DFT results

Formula; Case; Functional; Remark; Defect level (0/-1) above EV of a-Si3N4 [eV]
oxygen vacancy with Cl added, close to the interface between SiO2 and Si3N4; 0.2 Å into the amorphous Si3N4 from interface 1; HSE06 hybrid DFT; "one site in one model; a metastable level; the defect moves or rebonds away from this site; this method missed its lab check"; 1.52